Simulation summary

| crystal | case | theory | remark | result |
|---|---|---|---|---|
| the reaction C2H6* → 2 CH3* on Al/Ir-terminated IrAl(110) | - | rev-vdW-DF2 | not checked against measurements | reaction energy at infinite separation of the adsorbed species 0.34 eV |
| amorphous oxide with a metal composition of In:Ga:Zn = 1:4:1 | 102 O atoms, quenched, defect-free, sample ID 1 | DFT (r2SCAN) | not checked against measurements; a learned potential made the glass | mean initial-state O 1s BE of the 4 atoms with a first shell of 1 In, 2 Ga and 1 Zn minus that of all O atoms 0.30 eV; initial-state ΔBE(O 1s), avg. of the 3 atoms bonded to 1 In + 3 Ga vs. avg. of all O 0.30 eV; mean initial-state O 1s BE of the 7 atoms with a first shell of 1 In, 1 Ga and 1 Zn minus that of all O atoms -0.25 eV; mean initial-state O 1s BE of the 3 atoms with a first shell of 1 In, 1 Ga and 2 Zn minus that of all O atoms 0.10 eV |
| aqueous cleavage of the Si-H bond of Si(SiH3)(PH2)(OH)-H (a cluster model of silicon with phosphorus) by water | neat H₂O, associative path, 3 added explicit H₂O | B3LYP-D4/C-PCM | this method missed its lab check | free energy difference at 25 °C between the two points that fix the ωB97M-V barrier (upper minus lower) 106.1 kJ/mol |
| monoclinic zirconia | H–Cl complex (Hᵢ–Cl_O), charge 0, at a 3-fold site of O, C1 symmetry, local vibrational mode: the 3rd highest of 3 | DFT (r2SCAN) | - | ¹⁶O → ¹⁸O isotope shift of the harmonic frequency for an O atom 2.32 Å from the defect H atom -1.8 cm-1 |
| Co(0001) slab carrying a complete H adlayer in the fcc hollows | reaction H2 → H* + H*, 0.84 nm² periodic slab model | rev-vdW-DF2//r2SCAN+rVV10 | not checked against measurements | energy of the adsorbed products relative to the separated reactants 1.27 eV |
| diamond cubic silicon | Zr interstitial (Zrᵢ), charge 0, spin 1, about C3v symmetry, nucleus: Si with 4 Si at 2.33 to 2.49 Å and 1 Zr at 2.82 Å, 2.82 Å from the atom with the most spin, mean of 3 alike | hybrid DFT (HSE06) | the ground state is unsure; not fully relaxed; the isotropic part lacks core polarization | weakest principal silicon-29 hyperfine coupling -2.14 MHz; ²⁹Si principal hyperfine coupling constant (intermediate in magnitude) 4.25 MHz; ²⁹Si HF tensor principal value Aii (largest in magnitude) 4.91 MHz |
| decomposition step of surface-bound cyclic C(O)CCHCH₂CCHCHCH₂ to cyclic C(O)CCHCHCCHCHCH₂ plus adsorbed H on Rh(211) | - | RPBE//rev-vdW-DF2 | - | reaction barrier measured from the adsorbed reactant 0.82 eV |
| bare TiN(100) | reaction RuCp2 → C10H9Ru* + H* (by C-H scission, on the surface's metal atoms; RuCp2 = bis(cyclopentadienyl)ruthenium) at a full inhibitor layer of 3-hexyne (bound by hexyne → C6H9* + ½ H2; 2.8 per nm²), 1.78 nm² cell | rev-vdW-DF2//r2SCAN+rVV10 | not checked against measurements; a higher saddle may lie on the way; an unconfirmed saddle; its electronic state is in doubt | activation barrier from the adsorbed state 2.99 eV |
| initially bare surface of amorphous InGaZnO₄ with sulfur replacing 0.9 oxygen atoms per square nanometer | in-plane supercell area: 1.16 nm2 | r2SCAN+rVV10 | one patch of a glass that a learned potential made | E_VBM − E_vac for the upper half of the slab -7.29 eV; conduction band edge of the slab's upper half on the absolute (vacuum) scale -5.36 eV |
| the Σ83 (735)[11-2] symmetric tilt grain boundary in fcc Ag | - | DFT (PBEsol) | the same calculation in r2SCAN missed its lab check | GBE (grain boundary energy) 0.665 J/m^2 |
| 0.5 ML O(3-fold hollow)/Mo(110)-(2×1) | surface Mo atom (bonded to 2 O and 10 Mo, and to O of the adsorbate; 1.1 Å below the adsorbate-free surface's top heavy atom; one of 2 alike) beside reacted H2O2 (split into 2 × OH (on Mo)), surface coverage 0.89 nm⁻² | r2SCAN on r2SCAN+rVV10 geometries | other products may be lower | Bader charge on Mo in the ground state 0.80 e; atoms-in-molecules (AIM) charge on Mo with the core vacancy present and its charge counted 0.34 e |
| polar Pca2₁ phase of HfO₂ with 12.5 cat.% Ga and 12.5 cat.% Nb | zero external stress, random alloy modelled by one Hf₂₄Ga₄Nb₄O₆₄ SQS | DFT (PBEsol) | not checked against measurements | a-axis lattice parameter 5.251 Å; b 4.964 Å; unit-cell parameter c 5.010 Å |